the reaction Ru(cod)(CO)2* → Ru(cod)(CO)* + CO* on Ru(0001) (cod: 1,5-cyclooctadiene) was studied in RPBE//rev-vdW-DF2 (remark: this method puts whole depositions too far uphill), where its reaction energy with each species adsorbed separately equals -0.46 eV.
Within rev-vdW-DF2//r2SCAN+rVV10, the reaction MoO2Cl2 → MoO2Cl* + Cl* at a full inhibitor layer of methanethiol (bound by MeSH → CH3S* + ½ H2; 7.8 per nm²) on Mo(110) (clean surface) (lateral cell area: 1.54 nm²) (remark: not checked against measurements; a product has no bond to the surface, and might desorb; includes a rearrangement of the surface; the inhibitors move aside, over an unknown barrier) is found to have a reaction energy from the separated reactants to the adsorbed products of -0.67 eV.